Calculated properties

WSe2, doped with 10^19.6 cm⁻³ Nb, grown at 740 °C with anion share 0.7 | VASP (PBEsol with hybrid band edges) (remark: in holes, at the solubility limit) | log10 of the doping limit in cm⁻³ 20.51
InSe with 20% GaSe, doped with 10^15 cm⁻³ Cd, grown at 650 °C with anion share 0.78 | VASP (PBEsol with hybrid band edges) (remark: in holes, at the solubility limit) | log10 of the doping limit in cm⁻³ 15.96
SnS grown at 300 °C (anion share 1) with Tl at a doping level of 10^18.5 cm⁻³ | VASP (PBEsol with hybrid band edges) (remark: in holes, at the solubility limit) | log10 of the doping limit in cm⁻³ 19.97
Si, doped with 10^19.55 cm⁻³ Ga, grown at 575 °C | Our DFT code (r2SCAN) (remark: in holes, at the solubility limit) | log10 of the doping limit in cm⁻³ 19.31